Calculated properties

We ran DFT-r2SCAN on an O atom (bonded to 2 In, 1 Ga and 1 Zn; 2.30 Å from the defect) at an O vacancy (charge +2; the missing O was bonded to 2 In, 1 Ga and 1 Zn; nearest metals Zn at 1.9 Å, Ga at 2.0 Å, In at 2.4 Å, In at 2.6 Å and Ga at 3.3 Å) in amorphous In-Ga-Zn oxide (In:Ga:Zn = 2:1:2) (remark: such values missed their lab check; a learned potential made the glass) and found that its quadrupole coupling C_Q of ¹⁷O is -2.56 MHz and its field-gradient asymmetry η is 0.77.

We ran LAK on r²SCAN geometries on an O atom (of a hydroxyl; neighbours Ga at 1.88 Å (which has 4 O), Zn at 2.09 Å (4 O), Zn at 2.39 Å (4 O); H at 0.974 Å; 0.97 Å from the defect) at interstitial H (charge +1; as a hydroxyl; nearest metals Zn at 2.6 Å, Ga at 2.6 Å, Zn at 2.7 Å, In at 2.8 Å and In at 3.2 Å) in a-InGaZnO4 (cooling rate 3 K/ps) (remark: such values missed their lab check; a learned potential made the glass; includes a lasting rearrangement of the glass) and found that its quadrupole coupling C_Q of ¹⁷O is -6.28 MHz and its field-gradient asymmetry η is 0.49.

When an O atom (bonded to 2 In and 1 Ga; 3.68 Å from the defect) at an O vacancy (charge 0; the missing O was bonded to 1 In and 2 Ga; nearest metals Ga at 1.4 Å, Ga at 2.0 Å, In at 2.1 Å, Ga at 3.4 Å and Ga at 3.4 Å) in a-In-Ga-O (cation ratio In:Ga = 1:2) is calculated with HSE06 on r²SCAN geometries (remark: such values missed their lab check; a learned potential made the glass), the quadrupole coupling C_Q of ¹⁷O is 6.64 MHz.

We ran HSE06 on r²SCAN geometries on an O atom (bonded to 1 In, 2 Ga and 1 Zn at 1.87 to 2.31 Å) in amorphous In-Ga-Zn oxide (In:Ga:Zn = 2:1:3) (defect-free, quenched sample 1) (remark: such values missed their lab check; a learned potential made the glass) and found that its quadrupole coupling C_Q of ¹⁷O is 2.22 MHz.

We ran r²SCAN with semicore states on an O atom (bonded to 1 In, 1 Ga and 1 Zn at 1.86 to 2.16 Å) in amorphous mixed oxide of indium, gallium and zinc in the atomic proportions 3:1:2 (defect-free, quenched sample 3) (remark: such values missed their lab check; a learned potential made the glass) and found that its quadrupole coupling C_Q of ¹⁷O is 2.77 MHz.

We ran HSE06 on r²SCAN geometries on an O atom (bonded to 4 In at 2.11 to 2.28 Å) in amorphous In2O3 (defect-free, quenched sample 2) (remark: such values missed their lab check; a learned potential made the glass) and found that its quadrupole coupling C_Q of ¹⁷O is 1.96 MHz.

When an O atom (bonded to 2 In and 1 Ga; 3.21 Å from the defect) at interstitial H (charge +1; as a hydroxyl; nearest metals In at 2.6 Å, In at 2.6 Å, Ga at 2.8 Å, In at 2.8 Å and In at 3.2 Å) in a-In-Ga-O (cation ratio In:Ga = 3:1) is calculated with LAK on r²SCAN geometries (remark: such values missed their lab check; a learned potential made the glass; includes a lasting rearrangement of the glass), the quadrupole coupling C_Q of ¹⁷O is 4.96 MHz.

When an O atom (bonded to 4 In; 2.66 Å from the defect) at an O vacancy holding one H (charge +1; as H on metal; the missing O was bonded to 4 In; nearest metals In at 2.1 Å, In at 2.1 Å, In at 2.4 Å, In at 2.5 Å and In at 3.6 Å) in a-In-Zn-O (cation ratio In:Zn = 1:1) is calculated with DFT-r2SCAN (remark: such values missed their lab check; a learned potential made the glass), the quadrupole coupling C_Q of ¹⁷O is 2.20 MHz and the field-gradient asymmetry η is 0.67.

We ran LAK on r²SCAN geometries on an O atom (bonded to 2 In and 1 Ga; 3.43 Å from the defect) at an O vacancy (charge +2; the missing O was bonded to 2 In and 1 Ga; nearest metals In at 2.1 Å, In at 2.2 Å, Ga at 2.2 Å, In at 3.2 Å and In at 3.9 Å) in amorphous mixed oxide of indium, gallium and zinc in the atomic proportions 4:1:1 (remark: such values missed their lab check; a learned potential made the glass) and found that its quadrupole coupling C_Q of ¹⁷O is 4.14 MHz.

When an O atom (bonded to 1 In and 2 Ga; 2.75 Å from the defect) at an O vacancy holding two H (charge 0; as two H on metals; the missing O was bonded to 2 Ga and 1 Zn; nearest metals Ga at 1.7 Å, Zn at 2.0 Å, Ga at 2.0 Å, Ga at 3.1 Å and In at 3.4 Å) in amorphous mixed oxide of indium, gallium and zinc in the atomic proportions 1:3:2 is calculated with DFT-r2SCAN (remark: such values missed their lab check; a learned potential made the glass), the quadrupole coupling C_Q of ¹⁷O is 5.08 MHz and the field-gradient asymmetry η is 0.46.

We ran DFT-r2SCAN on an O atom (bonded to 2 In and 1 Ga; 2.61 Å from the defect) at an O vacancy holding one H (charge -1; as H on metal; the missing O was bonded to 1 In and 2 Ga; nearest metals In at 1.5 Å, Ga at 1.7 Å, Ga at 2.7 Å, Ga at 3.5 Å and In at 3.7 Å) in a-In-Ga-O (cation ratio In:Ga = 1:1) (remark: such values missed their lab check; a learned potential made the glass; metals trap two of the electrons, and in HSE06 such forms are almost never as stable as charge +1) and found that its quadrupole coupling C_Q of ¹⁷O is 4.34 MHz and its field-gradient asymmetry η is 0.81.

We ran LAK on r²SCAN geometries on an O atom (bonded to 2 In, 1 Ga and 1 Zn; 2.59 Å from the defect) at interstitial H (charge -1; as H on metal; nearest metals In at 1.9 Å, In at 2.0 Å, Ga at 2.8 Å, Ga at 3.0 Å and In at 3.1 Å) in amorphous mixed oxide of indium, gallium and zinc in the atomic proportions 10:1:1 (remark: such values missed their lab check; a learned potential made the glass; usually not the lowest form at this charge) and found that its quadrupole coupling C_Q of ¹⁷O is 3.19 MHz.

When an O atom (bonded to 1 In, 1 Ga and 1 Zn; 2.34 Å from the defect) at interstitial H (charge -1; as H on metal; nearest metals Ga at 1.6 Å, Zn at 1.9 Å, Zn at 2.3 Å, In at 3.0 Å and Zn at 3.2 Å) in amorphous In-Ga-Zn oxide (In:Ga:Zn = 1:1:2) is calculated with HSE06 on r²SCAN geometries (remark: such values missed their lab check; a learned potential made the glass; usually not the lowest form at this charge; includes a lasting rearrangement of the glass), the quadrupole coupling C_Q of ¹⁷O is 6.45 MHz.

When an O atom (bonded to 1 In and 2 Ga at 1.90 to 2.06 Å) in a-In-Ga-O (cation ratio In:Ga = 2:1) (defect-free, quenched sample 2) is calculated with r²SCAN with semicore states (remark: such values missed their lab check; a learned potential made the glass), the quadrupole coupling C_Q of ¹⁷O is 4.72 MHz.

When an O atom (bonded to 3 In; 3.92 Å from the defect) at interstitial H (charge -1; as a hydroxyl; nearest metals Ga at 2.2 Å, Zn at 2.2 Å, Ga at 2.5 Å, Zn at 2.6 Å and In at 3.1 Å) in amorphous mixed oxide of indium, gallium and zinc in the atomic proportions 4:2:3 is calculated with HSE06 on r²SCAN geometries (remark: such values missed their lab check; a learned potential made the glass; metals trap two of the electrons, and in HSE06 such forms are almost never as stable as charge +1; includes a lasting rearrangement of the glass), the quadrupole coupling C_Q of ¹⁷O is 5.61 MHz.

When an O atom (neighbours In at 2.12 Å (which has 4 O), In at 2.14 Å (5 O), In at 2.29 Å (6 O), In at 2.36 Å (6 O); 2.42 Å from the defect) at an O vacancy holding two H (charge 0; as two H on metals; the missing O was bonded to 3 In; nearest metals In at 2.0 Å, In at 2.1 Å, In at 2.3 Å, In at 2.8 Å and In at 3.3 Å) in amorphous In-Zn oxide (In:Zn = 5:1) is calculated with LAK on r²SCAN geometries (remark: such values missed their lab check; a learned potential made the glass), the quadrupole coupling C_Q of ¹⁷O is 1.92 MHz and the field-gradient asymmetry η is 0.54.

When an O atom (bonded to 3 Ga at 1.86 to 1.92 Å) (the highest in coupling of 3 such) in a-Ga-Zn-O (cation ratio Ga:Zn = 2:1) (defect-free, quenched sample 1) is calculated with DFT-r2SCAN (remark: such values missed their lab check; a learned potential made the glass), the quadrupole coupling C_Q of ¹⁷O is 6.44 MHz and the field-gradient asymmetry η is 0.34.

We ran LAK on r²SCAN geometries on an O atom (bonded to 2 In and 2 Zn at 1.92 to 2.25 Å) in amorphous mixed oxide of indium, gallium and zinc in the atomic proportions 5:1:6 (defect-free, quenched sample 1) (remark: such values missed their lab check; a learned potential made the glass; the sign means little, as η is near 1) and found that its quadrupole coupling C_Q of ¹⁷O is -1.77 MHz.

When an O atom (bonded to 1 In, 1 Ga and 1 Zn at 1.81 to 2.11 Å) in amorphous mixed oxide of indium, gallium and zinc in the atomic proportions 2:2:1 (defect-free, quenched sample 3) is calculated with DFT-r2SCAN (remark: such values missed their lab check; a learned potential made the glass), the quadrupole coupling C_Q of ¹⁷O is 4.60 MHz and the field-gradient asymmetry η is 0.81.

We ran HSE06 on r²SCAN geometries on an O atom (bonded to 1 Ga and 3 Zn at 1.93 to 2.02 Å) in amorphous mixed oxide of indium, gallium and zinc in the atomic proportions 1:2:1 (defect-free, quenched sample 4) (remark: such values missed their lab check; a learned potential made the glass) and found that its quadrupole coupling C_Q of ¹⁷O is 1.50 MHz.

We ran HSE06 on r²SCAN geometries on an O atom (bonded to 2 In and 2 Zn; 3.09 Å from the defect) at interstitial H (charge -1; as H on metal; nearest metals In at 1.8 Å, Zn at 1.9 Å, Ga at 2.7 Å, In at 2.9 Å and In at 3.3 Å) in amorphous mixed oxide of indium, gallium and zinc in the atomic proportions 3:1:1 (remark: such values missed their lab check; a learned potential made the glass; usually not the lowest form at this charge) and found that its quadrupole coupling C_Q of ¹⁷O is 3.16 MHz.

When an O atom (bonded to 1 In and 2 Ga at 1.86 to 2.16 Å) in amorphous In-Ga oxide (In:Ga = 1:5) (defect-free, quenched sample 2) is calculated with r²SCAN with semicore states (remark: such values missed their lab check; a learned potential made the glass), the quadrupole coupling C_Q of ¹⁷O is 5.68 MHz.

We ran HSE06 on r²SCAN geometries on an O atom (bonded to 3 In; 3.99 Å from the defect) at interstitial H (charge -1; as a hydroxyl; nearest metals Ga at 2.4 Å, Zn at 2.5 Å, In at 2.6 Å, Zn at 2.7 Å and Ga at 3.1 Å) in amorphous mixed oxide of indium, gallium and zinc in the atomic proportions 2:1:1 (remark: such values missed their lab check; a learned potential made the glass; metals trap two of the electrons, and in HSE06 such forms are almost never as stable as charge +1; includes a lasting rearrangement of the glass; the sign means little, as η is near 1) and found that its quadrupole coupling C_Q of ¹⁷O is 5.44 MHz.

We ran DFT-r2SCAN on an O atom (bonded to 3 In and 1 Zn at 1.99 to 2.27 Å) in amorphous mixed oxide of indium, gallium and zinc in the atomic proportions 5:1:3 (defect-free, quenched sample 1) (remark: such values missed their lab check; a learned potential made the glass) and found that its quadrupole coupling C_Q of ¹⁷O is -2.34 MHz and its field-gradient asymmetry η is 0.70.

We ran r²SCAN with semicore states on an O atom (bonded to 3 Ga at 1.86 to 2.02 Å) in amorphous Ga2O3 (defect-free, quenched sample 1) (remark: such values missed their lab check; a learned potential made the glass) and found that its quadrupole coupling C_Q of ¹⁷O is 4.30 MHz.